Compound; Symmetry; Case; Method; Remark; Result
InCl₃ adsorbed on the clean NiAl(110) surface; -; coverage 1.08 per nm², intact; vdW-DF2; "the same calculation in r2SCAN+rVV10 missed its lab check; counts from the monomer, though the vapour can be largely dimers"; adsorbate binding energy E_b (more negative = stronger binding) -2.03 eV
Al(C₂H₅)₃* fragmentation step giving Al(C₂H₅)₂* + C₂H₅* on a RhAl(110) slab with an Al/Rh mixed termination; -; -; rev-vdW-DF2; this method puts whole depositions too far uphill; Δ_rE for separately adsorbed species -0.13 eV
amorphous InGaZnO4 of low density (5.53 g/cm³); -; O atom (bonded to 1 In and 2 Ga at 1.85 to 2.21 Å), defect-free, quenched sample 3; LAK on r2SCAN geometries; "such values missed their lab check; a learned potential made the glass"; ¹⁷O quadrupolar coupling constant C_Q 4.02 MHz
amorphous gallium-zinc oxide (1:2 Ga:Zn); -; "O atom (bonded to 1 Ga and 2 Zn; to 1 Ga and 3 Zn without the defect; 2.98 Å from the defect) at interstitial H (charge -1; as a hydroxyl; nearest metals Ga at 2.3 Å, Zn at 2.4 Å, Ga at 2.7 Å, Ga at 2.8 Å and Zn at 2.9 Å)"; r²SCAN; "not checked against measurements; a learned potential made the glass; metals trap two of the electrons, and in HSE06 such forms are almost never as stable as charge +1; without the cell's charged background, about 0.2 eV higher per unit of positive charge; with the core hole its sign may differ"; "O 1s binding energy shift in the initial-state approximation, relative to the O mean in the pristine film -0.62 eV; change in the atom's initial-state O 1s binding energy on introducing the defect -1.66 eV"
sodium interstitial in amorphous MgSiO₃; -; charge +1, mean over cells; r²SCAN; a learned potential made the glass; "Bader atomic charge of Na at the TS of the hop 0.88 e; total magnetic moment at the transition state of migration 0 Bohr magnetons; closest-atom distance from Na in the transition-state configuration for migration 2.09 angstrom; network deformation energy of the glass in the activated state of the diffusion hop 1.33 eV"
dissociative electron ionisation of an isolated AsH(OH) molecule into AsH⁺, neutral OH and 2 outgoing electrons; -; -; PBE0-D3(BJ)//ωB97X-D3(BJ); not checked against measurements; thermodynamic threshold (T = 0 K) 12.84 eV
gaseous CrOF4⁻; -; doublet, anion of: tetrafluorooxochromium; ωB97X-D3(BJ); -; "Hirshfeld charge q(Cr) 0.70 e; Hirshfeld charge q(O) -0.29 e; q_Hirshfeld per F atom -0.35 e; net Hirshfeld spin population at the Cr site 1.05; net Hirshfeld spin population at the O site -0.16; integrated spin density on each F atom (Hirshfeld partitioning) 0.03"
the aqueous cleavage of the Si-O bond of SiF3-OSi(OH)2F (a cluster model of SiO2) by HF2⁻; -; 3 further explicit waters, etchant at 1 mol/L, associative path; ωB97M-V/C-PCM//B3LYP-D4; this method missed its lab check; "Gibbs free energy of the reactant complex relative to the separated reactants at 25 °C -1.1 kJ mol⁻¹; free energy of TS1 (Si–F formation with H transfer) relative to the isolated reactants at 25 °C 4.8 kJ mol⁻¹; G_rel of the 1st intermediate (adduct, T = 25 °C, referenced to separated reactants) -34.8 kJ mol⁻¹; Gibbs energy change from the separated reactants to transition state 2 (formation of the Si–F bond accompanied by hydrogen transfer) at 25 °C -10.0 kJ mol⁻¹; ΔG(separated reactants → adduct Int2) at 25 °C -33.0 kJ mol⁻¹; relative Gibbs energy of intermediate 3 (adduct, 25 °C, separated reactants = 0) -48.5 kJ mol⁻¹"
aqueous cleavage of the Si-H bond of Si(OSiH3)(SiH3)(OH)-H (a cluster model of silicon with oxygen) by water; -; 3 further explicit waters, in pure water, associative path; DLPNO-CCSD(T)/CBS//B3LYP-D4 plus ωB97M-V/SMD solvation; "this method missed its lab check; the change with temperature is unreliable"; "log10 of the Eyring rate constant per bond (s⁻¹) in pure water at 80 °C -3.9; log10 of the Eyring rate constant per bond (s⁻¹) in pure water at 160 °C -2.4"
gas-phase ion-pair formation e⁻ + SnMe2I2 → SnMeI2⁻ + CH3⁺ + e⁻; -; -; CCSD(T)//ωB97X-D3(BJ); not checked against measurements; thermodynamic threshold (T = 0 K) 9.36 eV
gaseous CoH2F; -; name: fluorodihydridocobalt; ωB97M-V//ωB97X-D3(BJ); "not checked against measurements; a ground state's spin is unsure; a species has a lower, rearranged form"; "IP_ad (cation rearranges during geometry optimization) 7.11 eV; vertical EA 1.23 eV"
gas-phase reaction Rh(CH2CHCH2)3 → Rh(CH2CHCH2) + CH2CHCH2CH2CHCH2; -; -; rev-vdW-DF2//PBE0-D3(BJ); "the same calculation in ωB97M-V missed its lab check on main-group barriers; the saddle lies below the separated products"; ΔH‡(298 K), single step 110.4 kJ mol⁻¹
amorphous In-Ga-Zn oxide (In:Ga:Zn = 2:1:1); -; "Ga atom (bonded to 5 O; 3.93 Å from the defect) at an O vacancy (charge 0; the missing O was bonded to 2 In, 1 Ga and 1 Zn; nearest metals Zn at 1.4 Å, In at 2.3 Å, In at 2.4 Å, Ga at 2.4 Å and Zn at 3.5 Å)"; LAK on r2SCAN geometries; "such values missed their lab check; a learned potential made the glass; it may ionize in a larger cell"; C_Q (e²qQ/h) of ⁷¹Ga 13.0 MHz
gaseous Al(CH2SiMe3)Cl2; -; name: dichloro(trimethylsilylmethyl)aluminium; B2GP-PLYP-D3(BJ)//ωB97X-D3(BJ); -; IP_vert 9.97 eV
ZrTi2Ga4; I4/mmm; r2SCAN structure; HSE; -; ⟨v_F⟩ 5.34 ×10⁵ m/s
an isolated pair of neutral Mn and Ge atoms; -; lowest electronic state found, relative to the separate atoms; scalar-relativistic Hartree-Fock; not checked against measurements; "V(r = 0.25 Å) 8488.6 eV; V(r = 0.3 Å) 5517.7 eV; V(r = 0.35 Å) 3799.9 eV; V(r = 0.4 Å) 2605.9 eV; V(r = 0.45 Å) 1796.6 eV; V(r = 0.5 Å) 1274.2 eV"
cubic Y2O3; Ia-3; interstitial H, charge 0, spin 1/2, about C3 symmetry, nucleus: Y with 6 O at 2.25 to 2.33 Å, 4.43 Å from the atom with the most spin, mean of 3 alike; r2SCAN on HSE06 geometries; "this charge is never the stable one; the isotropic part lacks core polarization"; "⁸⁹Y Fermi contact coupling a_iso -2.18 MHz; Y-89 axial HFCC b (A∥ = a_iso + 2b) -0.26 MHz"
bare CoSi2(111), ending in a Si-Co-Si trilayer; -; "C atom (bonded to 2 H, N and C; one of 2 alike) of intact adsorbed HNEt2, coverage 0.91 per nm²"; r2SCAN ΔSCF on r2SCAN+rVV10 geometries; not checked against measurements; "core-level C 1s binding-energy shift (relative to C bonded to 2 H, N and C in gaseous HNEt2, after adding the adsorbate-free surface's work function) -0.02 eV; initial-state part of the C 1s shift (relative to C bonded to 2 H, N and C in gaseous HNEt2, after adding the adsorbate-free surface's work function) 2.15 eV; final-state (screening) part of the C 1s shift (relative to C bonded to 2 H, N and C in gaseous HNEt2, after adding the adsorbate-free surface's work function) -2.17 eV"
β-Si₃N₄(0001) with 6.0 NH₂/nm² and 6.0 NH/nm²; -; "band of the C-H stretch of CH3 bonded to N (the 3rd highest in wavenumber of 3 such; 3 modes per cell) at the reacting site after the step N-H* + SiMe2(NMe2)2 → N-SiMe(NMe2)2* + CH4, 1.5 nm² cell"; rev-vdW-DF2; "such values missed their lab check in r2SCAN+rVV10; the product may have lower forms"; ω_harm (intensity-weighted mean) 2819 cm⁻¹
cubic ZnSe; -; aluminum at the zinc position, charge +1, Td symmetry, local vibrational mode: the only one, 3-fold degenerate; PBEsol at r2SCAN's lattice; -; harmonic frequency calculated in the 64-atom host supercell with one k-point 338 cm⁻¹
hafnon (HfSiO₄); -; oxygen divacancy (V_O–V_O), charge -1, spin 1/2, about C1 symmetry, nucleus: O with 1 Si at 1.60 Å and 2 Hf at 2.05 to 2.58 Å, 2.58 Å from the atom with the most spin; HSE; this charge is never the stable one; PAW-sphere p spin population of the atom 0.005 electrons
unfunctionalized TiN(100); -; ordered monolayer of the amine C12H27N (R-NH2 → RNH2*, R = dodecyl), 3.74 molecules per nm², 1 per cell; optB88-vdW on rev-vdW-DF2 geometries; "this kind of calculation missed its lab check; such changes were mostly too negative; noisy by about 0.05 eV"; work function change upon coating -1.56 eV
Ti(C₂H₅)F₃* → Ti(C₂H₄)F₃* + H* step on the Al-terminated γ-TiAl(110) slab; -; -; RPBE//rev-vdW-DF2; the barrier may be too low, as DFT didn't follow the whole path; forward activation barrier from the adsorbed reactant 0.71 eV
B substituting for Si at the coincidence interface of C54 TiSi2(001) with Si-terminated 3C-SiC(111); -; one solute atom per 0.59 nm², matched at 3:7 surface cells, rotated by 10.7°, SiC strained by 1.6% and 1%, with a the shortest axis and c the longest; RPBE; "not checked against measurements; an idealized interface, with no sites tried inside the SiC"; E_seg at the most stable segregation site, relative to a substitutional site in bulk TiSi₂ (negative if bound) -0.93 eV